Within GGA-PBEsol, ZnSiO3 (space group No. 72) (biaxial ε∥ = -1%, (100) plane) is found to have an electron effective mass of 0.46 electron masses.

Within PBE+D3(BJ), InGa3Te2Se2 (space group No. 156) is found to have an electron effective mass of 0.09 electron masses.